DFT results

* I4/mcm V5Si3(101) on P4/ncc Sr3SiO5(110): r2SCAN+rVV10 (remark: this method failed a lab check: work of separation) work of interfacial separation 1.60 J m-2
* orthorhombic Rh₂O₃(001)/rock-salt KI(110) stack: r2SCAN+rVV10 work of interfacial separation 1.08 J m-2, shortest interatomic distance across the interface 2.57 angstrom, interface dipole 2.78 eV